Calculated properties

Formula, System, Functional, Remark, Result
inward diffusive transport of C at the mixed Al–Ni termination of NiAl(110), "1.4 C nm⁻², initial state: lowest-energy site ≤ 2.15 Å deep, final state: lowest-energy site 2.15–4.3 Å deep", BEEF-vdW on rescaled rev-vdW-DF2 geometries, "not checked against measurements; a whole plane shifted sideways, so it may depend on the slab's size", overall energy barrier without zero-point correction 0.89 eV
SiGe (F-43m) with Bi on 0.926% of the Si sites (2.2×10²⁰ cm⁻³), "ordered alloy, periodic array of neutral dopants, at the undoped r2SCAN lattice, no spin-orbit coupling", r2SCAN, the same calculation in HSE06 missed its lab check, theoretical doping-induced band gap change between the host-like band edges -0.017 eV
gas-phase reaction Ta((CH₃)₃CN)(N(CH₃)₂)3 + NH₃ → Ta((CH₃)₃CNH)(N(CH₃)₂)3(NH₂), -, ωB97M-V//ωB97X-D3(BJ), -, "κ_Eckart (highest TS, 100 °C) 7.2; κ_Eckart (highest TS, 200 °C) 3.1; κ_Eckart (highest TS, 300 °C) 2.1; κ_Eckart (highest TS, 400 °C) 1.7"
hydrogenated amorphous silicon carbonitride (SiCN:H) with 39% H (modelled as Si36N22C28H54), "reaction Si-H + HBr → Si-Br + H2 of one molecule with one Si-H bond, at one 1.47 Å bond picked as typical, with the attacked Si bonded to 1 H and 3 N, and the leaving H to 1 Si", transition-state theory on r2SCAN+rVV10, not checked against measurements; the glass is a bond-switching model; no tunnelling or back reaction, base-10 logarithm of the ZPE-inclusive rate prefactor in s⁻¹ at 900 °C 12.7